(2×1) Si(001) with H termination everywhere else, gain peak (mostly the antisymmetric stretch of H bonded to B and Si) in the infrared difference spectrum (after less before, reacting groups only, field normal to the surface, 20 cm-1 line width) of the step B2H6(g) → BH3* + BH3(g) (at the two atoms of one dimer (bare Si and bare Si)), 2.4 nm² cell
functional: r²SCAN+rVV10
remark: not checked against measurements; the product may have lower forms
infrared intensity gained (per cell, as that of one line of the same height): 1.6 km/mol

hydroxylated monoclinic HfO$_2$($\bar{1}$11) slab carrying 2.3 bridging and 2.3 terminal OH groups per square nanometer, gain peak (mostly the C-H stretch of CH bonded to two C and Ru; the lower in wavenumber of 2 such) in the infrared difference spectrum (after less before, reacting groups only, field normal to the surface, 20 cm-1 line width) of the step O-H* + Ru(EtCp)(dmpd) → O-Ru(EtCp)* + Hdmpd (dmpd = 2,4-dimethylpentadienyl), 1.3 nm² cell
functional: r²SCAN+rVV10
remark: not checked against measurements; the product may have lower forms
infrared intensity gained (per cell, as that of one line of the same height): 1.2 km/mol

SiO$_2$(101) (α-cristobalite, 4.9 single silanols/nm²), gain peak (mostly the umbrella of CH3 bonded to Al) in the infrared difference spectrum (after less before, reacting groups only, field normal to the surface, 20 cm-1 line width) of the step O-SiMe3* + AlMe2(OiPr) → O-AlMe(OiPr)* + SiMe4 (earlier: SiMe3(NMe2) binds at O-H and loses NMe2 as HNMe2), 1.6 nm² cell
functional: r²SCAN+rVV10
remark: not checked against measurements; the product may have lower forms
infrared intensity gained (per cell, as that of one line of the same height): 18 km/mol

hydroxylated α-Al$_2$O$_3$(0001) surface with 15.3 bridging OH groups per nm², gain peak (mostly the antisymmetric C-H stretch of CH3 bonded to O) in the infrared difference spectrum (after less before, reacting groups only, field normal to the surface, 20 cm-1 line width) of the step O-H* + SiPh(OMe)3 → O-SiPh(OMe)2* + MeOH, 1.4 nm² cell
functional: r²SCAN+rVV10
remark: not checked against measurements; the product may have lower forms
infrared intensity gained (per cell, as that of one line of the same height): 15 km/mol

Ru(0001) with 0.25 ML of O in hcp hollows, (2×2), gain peak (mostly the C-H stretch of CH bonded to two C and Pt) in the infrared difference spectrum (after less before, reacting groups only, field normal to the surface, 20 cm-1 line width) of the step Pt(MeCp)Me3 → Pt(MeCp)Me2* + Me*, 1.0 nm² cell
functional: r²SCAN+rVV10
remark: not checked against measurements; the product may have lower forms
infrared intensity gained (per cell, as that of one line of the same height): 1.4 km/mol